Simulation summary

OH-terminated amorphous SiO2 (4.1 OH nm⁻²), (cyclopentadienyl)tris(dimethylamido)hafnium adsorbed on a full inhibitor layer of methanesulfonic acid (bound by MeSO3H + OH* → CH3SO3* + H2O; 3.4 per nm²), 1.45 nm² cell, gas at 10 Pa | transition-state theory on r2SCAN+rVV10 (remark: not checked against measurements; one patch of a glass that a learned potential made; the slab has a lower form; with estimated vibrations) | log10 θ_mol,eq (fractional, non-reactive) at 250 °C -9.0